Task: estimate the LAK on r2SCAN geometries result for an O atom (bonded to 3 In and 1 Zn; 3.23 Å from the defect) at an O vacancy (charge +2; the missing O was bonded to 3 In; nearest metals In at 2.3 Å, In at 2.5 Å, In at 3.2 Å, In at 3.6 Å and In at 3.7 Å) in amorphous indium zinc oxide with an atomic In:Zn ratio of 5:1 (remark: such values missed their lab check; a learned potential made the glass; includes a lasting rearrangement of the glass).
Answer: NQCC C_Q for ¹⁷O 2.04 MHz